crystal, symmetry, system, theory, result
Pd4AgTl3, P4/mmm, -, r²SCAN, volumetric mass density 13.15 g/cm3; cohesive energy 3.34 eV per atom; density of states at the Fermi level 0.39 per eV per atom
Ca5AlSiSb, Ima2, (210) facet, r²SCAN, electron work function 3.09 eV